First-principles data

Task: estimate the DFT-LDA result for trigonal BiSb2Se3 (P3m1) (with the lattice vectors of BiSb2Te3) (remark: doubtful).
Answer: near-Fermi-level density of states (DOS, window half-width ≈ 0.4 eV) 0.152 states/eV per atom

Q: What does optB88-vdW give for TaNbS4 (P-3m1) (+2.4% uniaxial strain along [1-100])?
A: The near-Fermi-level density of states (DOS, window half-width ≈ 0.4 eV) is 0.495 states/eV per atom.

Task: estimate the DFT (PBE) result for A-site-ordered spinel Cr4GaCuS8 (ε_[111] = +2%, uniaxial) (remark: doubtful).
Answer: near-Fermi-level density of states (DOS, window half-width ≈ 0.4 eV) 0.109 states/eV per atom, spin polarisation near the Fermi level 42.04 % and σ (uniaxial, tension positive) 2.428 GPa

Task: estimate the DFT-LDA result for monoclinic Mn2CuAgAs2 (Pm).
Answer: near-Fermi-level density of states (DOS, window half-width ≈ 0.4 eV) 0.433 states/eV per atom and max. atomic spin moment ms 3.759 μ_B

Task: estimate the DFT-LDA result for W2MoReTe8 (Pm).
Answer: near-Fermi-level density of states (DOS, window half-width ≈ 0.4 eV) 0.393 states/eV per atom

Task: estimate the DFT (PBEsol) result for trigonal Nb2Ti2ZrHfN6 (P3m1) ((0001) plane strained biaxially by +2.4%, remaining dimensions unchanged).
Answer: near-Fermi-level density of states (DOS, window half-width ≈ 0.4 eV) 0.417 states/eV per atom and average of the two in-plane principal stresses (tension taken as positive) 14.23 GPa

Task: estimate the GFN1-xTB (tight binding) result for Mo6PbSe4S4 (P-1) (-0.5% biaxial strain in the (001) plane) (remark: doubtful: the average over energy may be far from the value at the Fermi level itself, and can even change the other way).
Answer: near-Fermi-level density of states (DOS, window half-width ≈ 0.4 eV) 0.635 states/eV per atom

Q: What does DFT (PBE) give for trigonal In9ScLu2 (P-3m1) ((11-20)-plane biaxial strain: -0.8%)?
A: The near-Fermi-level density of states (DOS, window half-width ≈ 0.4 eV) is 0.438 states/eV per atom and the average of the two in-plane principal stresses (tension taken as positive) is -0.817 GPa.

Q: What does DFT (PBE) give for Ti8C5 (R-3m) (-2.25% biaxial strain in the (0001) plane)?
A: The near-Fermi-level density of states (DOS, window half-width ≈ 0.4 eV) is 0.509 states/eV per atom, the E_strained − E_unstrained is 17.06 meV atom⁻¹ and the average of the two in-plane principal stresses (tension taken as positive) is -9.997 GPa.

Q: What does LDA (VWN) give for monoclinic VTi2CN2 (C2/m) (atomic ordering with Immm symmetry)?
A: The near-Fermi-level density of states (DOS, window half-width ≈ 0.4 eV) is 0.453 states/eV per atom.

Q: What does DFT-LDA give for monoclinic Hf4SSe5Te2 (Pm)?
A: The near-Fermi-level density of states (DOS, window half-width ≈ 0.4 eV) is 0.408 states/eV per atom.

Task: estimate the r2SCAN meta-GGA result for Ti2MoCN2 (P-3m1).
Answer: near-Fermi-level density of states (DOS, window half-width ≈ 0.4 eV) 0.389 states/eV per atom